compound & system & functional & remark & result \\
\hline
isolated Mo⁰–Ag⁰ atom pair & spin-polarized (unrestricted), lowest state found & scalar-relativistic Hartree-Fock & unlike r2SCAN's & number of excess majority-spin electrons at a distance of 0.35 Å 5; number of excess majority-spin electrons at a distance of 0.45 Å 7; number of excess majority-spin electrons at a distance of 0.6 Å 5; number of excess majority-spin electrons at a distance of 0.7 Å 5; number of excess majority-spin electrons at a distance of 0.9 Å 5 \\
amorphous InGaZnO4 & In atom (bonded to 6 O; 2.70 Å from the defect) at interstitial H (charge +1; as a hydroxyl; nearest metals In at 2.5 Å, In at 2.7 Å, Ga at 2.7 Å, Ga at 2.9 Å and In at 3.1 Å) & r²SCAN & not checked against measurements; a learned potential made the glass; without the cell's charged background, about 0.2 eV higher per unit of positive charge; with the core hole its sign may differ & initial-state In 1s core-level shift (CLS) from the mean In binding energy in the defect-free film 0.17 eV; ΔEB(In 1s, initial state) with respect to the same site in the defect-free cell 0.23 eV \\
free-standing (101) slab of polar orthorhombic (Pca21) ZrO2 with 8 cation layers & polar c axis, 37 Å² surface cell with 4 H2O adsorbed per face and 1 H⁺ moved from the P+ face to the P− face & r2SCAN+rVV10 & not checked against measurements & mean nearest-neighbor cation–anion distance in cation layer 1 from the polarization's positive face 2.150 angstrom; mean nearest-neighbor cation–anion distance in cation layer 2 from the polarization's positive face 2.139 angstrom; mean nearest-neighbor cation–anion distance in cation layer 3 from the polarization's positive face 2.146 angstrom; mean nearest-neighbor cation–anion distance in cation layer 4 from the polarization's positive face 2.146 angstrom; mean nearest-neighbor cation–anion distance in cation layer 5 from the polarization's positive face 2.148 angstrom; mean nearest-neighbor cation–anion distance in cation layer 6 from the polarization's positive face 2.147 angstrom \\
a Si dangling bond (backed by three N) near the interface of SiO2 on Si3N4 & 2.0 Å into the amorphous Si3N4 from interface 1, total charge 0, reaction: Si-H → bare Si + H on a nearby anion & HISS & one path at one site in one model; not checked against measurements & Ea,fwd 3.64 eV \\
bare NiAl(110) & reaction HfCl4 → HfCl3* + Cl*, 0.92 nm² cell, gas at 10 Pa & transition-state theory on rev-vdW-DF2//r2SCAN+rVV10 & this method missed its lab check on sticking probabilities & Arrhenius activation energy referenced to the adsorbed state at 250 °C 0.44 eV; log10 of the rate constant from the adsorbed state in s⁻¹ at 250 °C 8.6; log10(k_rev/s⁻¹) at 250 °C 11.8; log₁₀ of the forward reaction rate per surface site (s⁻¹) at 250 °C, back reaction ignored 4.1 \\
perovskite SrTiO3 with 1 Bi for Sr and 1 Li for Sr in 8 formula units & lowest arrangement found, stress-free, space group P4mm, pseudocubic axes a ≤ b ≤ c & PBEsol on r2SCAN+rVV10 geometries & not checked against measurements & avg. Li Born effective charge (BEC, aa component) 1.11 e; ⟨Z*bb⟩ of Li 1.11 e; average c-axis Born charge of lithium 1.10 e; avg. Ti Born effective charge (BEC, aa component) 6.70 e; ⟨Z*bb⟩ of Ti 6.70 e; average c-axis Born charge of titanium 5.75 e \\
monoclinic HfO2, space group P21/c, doped with calcium (9.38% of cation sites) and containing 4.69% compensating oxygen vacancies & fully relaxed, single Hf29Ca3O61 SQS & GGA-PBEsol & not checked against measurements & min(apc, bpc, cpc) 5.139 angstrom; intermediate pseudocubic lattice constant 5.193 angstrom; longest edge of the pseudocubic cell 5.290 angstrom \\
bare ruthenium(0001) & reaction Ru(tmm)(CO)3 → C7H5O3Ru* + H* (by C-H scission; Ru(tmm)(CO)3 = tricarbonyl(trimethylenemethane)ruthenium) at a full inhibitor layer of pentanenitrile (bound by BuCN → C5H8N* + ½ H2; 2.5 per nm²), less one molecule per cell,, 1.57 nm² supercell, gas pressure 10 Pa & transition-state theory on optB88-vdW//r2SCAN+rVV10 & not checked against measurements; assumes that the H is carried off; with estimated vibrations & log10 of the net rate per site in s⁻¹ at 150 °C, for this reaction in the absence of competing ones 4.2; log10 of the net rate per site in s⁻¹ at 250 °C, for this reaction in the absence of competing ones 4.2; log10 of the net rate per site in s⁻¹ at 350 °C, for this reaction in the absence of competing ones 4.1 \\
one Cu atom on free-standing monolayer GaSe with one Se vacancy in the upper face & - & rev-vdW-DF2 on r2SCAN+rVV10 geometries & not checked against measurements; a trap on the path costs more to leave; from below, a trap on the path costs more to leave; leaving the opening costs more & energy barrier for penetration through the sheet from above, measured from the landing site 1.14 eV; crossing barrier from the lower face to the upper face, with the landed adatom as initial state 0.07 eV \\
amorphous SiO2 surface bearing 4.1 OH groups per nm² & reaction [C2H3O2]* + WCl5 → Cl* + [C2H3O2]WCl4 at a full inhibitor layer of acetic acid (bound by AcOH + OH* → C2H3O2* + H2O; 3.4 per nm²), less one molecule per cell,, 1.45 nm² supercell & HSE06-D3(BJ)//r2SCAN+rVV10 & not checked against measurements; one patch of a glass that a learned potential made; the slab has a lower form & energy change of reaction from isolated reactants to adsorbed products -0.95 eV; E(separated products) − E(separated reactants) -0.11 eV \\
diamond cubic silicon & Ag-H pair (Ag_Si–H_i), charge +1, spin 1/2, about C1 symmetry, nucleus: Ag with 1 H at 1.77 Å and 4 Si at 2.40 to 2.77 Å, part of the defect, 2.52 Å from the atom with the most spin & r2SCAN on HSE06 geometries & transition-metal guests' couplings missed their lab check & anisotropic ¹⁰⁷Ag hyperfine constant b (A∥ = a + 2b) -15.6 MHz \\
gas-phase reaction Si(OH) → Si + OH & - & CCSD(T)//PBE0-D3(BJ) & not checked against measurements & enthalpy of bond dissociation at 298 K 484.5 kJ mol⁻¹ \\
gaseous Rh(EtCp)(C2H4)⁻ & doublet, anion of: (ethylcyclopentadienyl)(ethylene)rhodium & ωB97X-D3(BJ) & - & zero-point energy 5.211 eV \\
interstitial H in amorphous In-Ga oxide (In:Ga = 2:1) & mean over 4 sites with 2 In + 1 Ga around the hydroxyl's O, Fermi level at the conduction band minimum, against ½H2 & HSE & a learned potential made the glass; not checked against measurements & defect formation energy E^f[X^q] for q = +1 -0.94 eV \\
bare Mo(110) & ordered monolayer of the phosphonic acid C6H6F9O3P (R-PO(OH)2 → RPO3H* + ½ H2, R = 1H,1H,2H,2H-perfluorohexyl), 2.38 molecules per nm², 1 per cell & optB88-vdW on rev-vdW-DF2 geometries & not checked against measurements; noisy by about 0.05 eV & substrate work function before coating 4.85 eV \\
an O vacancy holding two H in amorphous In-Ga-Zn oxide (In:Ga:Zn = 2:1:2) & - & HSE06 (relaxed in HSE06) & a learned potential made the glass; not checked against measurements & σ of the lowest single-hop Em over sites (H transfer from metal to metal, charge 0) 0.16 eV \\
CsCl-type RuAl(110) with 4.0 O atoms per nm², deposited at random and annealed & mean of 2 samples, 101 Å² surface cell & r²SCAN & - & mean Al-O bond length at the interface with the substrate, added-atom bonds only 1.81 angstrom; mean Ru-O bond length at the interface with the substrate, added-atom bonds only 2.08 angstrom \\
the gas-phase reaction W(NEt2)5 → W(NHEt)(NEt2)4 + C2H4 & - & ωB97M(2)//PBE0-D3(BJ) & not checked against measurements & enthalpy of activation at 298 K (one step) 274.2 kJ mol⁻¹ \\
reaction Ti(CH3CH(CH3)O)3(NH)* → Ti(CH3CH(CH3)O)3* + NH* on N/Ti-terminated TiN(100) & - & optB88-vdW//rev-vdW-DF2 & the same calculation in rev-vdW-DF2 missed its lab check & energy barrier for the surface reaction from the adsorbed initial state 2.25 eV \\
Hf0.5Zr0.5O2 in the polar orthorhombic phase (space group Pca2_1, No. 29) with uncompensated V_O on 1.56% of O sites & -2% biaxially strained (001) film, disorder represented by a single Hf16Zr16O63 SQS, concerted polarization flip, polar and spacer layers exchanging roles & HSE06 on r2SCAN+rVV10 geometries & - & calculated bandgap (at the transition state) 2.3 eV \\
isolated Al⁰–Zr⁰ atom pair & energies in the center-of-mass system, collision at zero impact parameter, lowest state found & scalar-relativistic r2SCAN & not checked against measurements; r2SCAN's free Zr atom has a configuration that isn't the lowest in CCSD(T) & minimum internuclear distance at a collision energy of 1 eV 1.968 angstrom; minimum internuclear distance at a collision energy of 3 eV 1.816 angstrom; minimum internuclear distance at a collision energy of 10 eV 1.568 angstrom; minimum internuclear distance at a collision energy of 30 eV 1.305 angstrom; minimum internuclear distance at a collision energy of 100 eV 1.015 angstrom \\
amorphous HfO2 with 6.7 OH per nm² & reaction O-H* + AsH3 → O-AsH2* + H2, 1.19 nm² cell & r2SCAN+rVV10 & one patch of a glass that a learned potential made & H-H separation at the saddle point (bond formed in the reaction) 1.63 angstrom; As–O separation at the saddle point for the bond that forms 1.96 angstrom; O–H separation at the saddle point for the bond that breaks 0.99 angstrom; As–H separation at the saddle point for the bond that breaks 1.98 angstrom; TS imaginary frequency (lower bound) 290 cm-1 \\
amorphous InGaZnO_x (In/Ga/Zn molar ratio 1/4/1) & metal with a share of the trapped electrons at interstitial H (charge -1; with two electrons trapped on metals) & HSE06 ΔSCF on r2SCAN geometries & not checked against measurements; a learned potential made the glass; some sites may ionize in a larger cell; most sites include a lasting rearrangement of the glass; most sites are probably less stable than at charge +1 & In 3d XPS BE shift variability between sites where the probed atom is In (1 SD, n = 9) 0.32 eV \\
an isolated pair of neutral O and Hg atoms & lowest electronic state found, head-on collision, by centre-of-mass energy & scalar-relativistic Hartree-Fock & not checked against measurements & minimum internuclear distance at a collision energy of 1000 eV 0.4985 angstrom; minimum internuclear distance at a collision energy of 3000 eV 0.3361 angstrom \\
orthorhombic (Pca2_1) Hf0.5Zr0.5O2(001) ferroelectric capacitor with W(110) electrodes at zero bias & 8 cation planes thick, ordered alloy, bcc W strained to fit the film, abrupt single-domain model, polarization counted from cubic fluorite, with 1/2 O removed and 1/2 N added for each outermost cation at its top interface, polarized away from the top interface & TASK on r2SCAN+rVV10 geometries & not checked against measurements & out-of-plane internal field E_int in the film (positive if parallel to the polarization) 1.6 MV/cm \\
gaseous MoCpH(CO)2⁺ & doublet, cation of: dicarbonyl(cyclopentadienyl)hydridomolybdenum & B2GP-PLYP-D3(BJ)//ωB97X-D3(BJ) & - & quartet–doublet electronic energy gap (EQ − ED) 0.52 eV \\
wurtzite ZnO with 33.3% Mg on the cation sublattice & fully relaxed, single Zn32Mg16O48 SQS & GGA-PBEsol & not checked against measurements & lattice constant a 3.245 angstrom; c-axis length 5.178 angstrom \\
SiMe3(NEt2) adsorbed on β-Si3N4(0001) with 6.0 F and 6.0 NH per nm² & adsorbed without dissociation, 0.67/nm² & rev-vdW-DF2//r2SCAN+rVV10 & not checked against measurements & E_ads (negative for stable adsorption) -0.47 eV \\
gaseous Pd(PF3)2 & name: bis(trifluorophosphine)palladium & ωB97M-V without VV10//ωB97X-D3(BJ) & - & dipole moment 1.25 D \\
a-InZnO (In:Zn = 1:1) & O atom (bonded to 4 In; 2.75 Å from the defect) at interstitial H (charge -1; as H on metal; nearest metals In at 1.8 Å, Zn at 1.9 Å, In at 2.5 Å, In at 2.8 Å and Zn at 2.8 Å) & HSE06 on r2SCAN geometries & such values missed their lab check; a learned potential made the glass; usually not the lowest form at this charge & ¹⁷O C_Q -2.38 MHz \\
an extra Li atom in amorphous Na2Si2O5 & charge +1, mean over cells & r²SCAN & not checked against measurements; a learned potential made the glass & ΔE‡ for 10 Å migration from the lowest-energy site 1.27 eV \\
gaseous ZnEt2(OMe2)⁻ & doublet, in loosely held pieces, anion of: (dimethyl ether)diethylzinc & ωB97X-D3(BJ) & more diffuse functions might bind the anion more; the ion is at best metastable & Hirshfeld charge on Zn 0.04 e; Zn Hirshfeld spin population 0.59 \\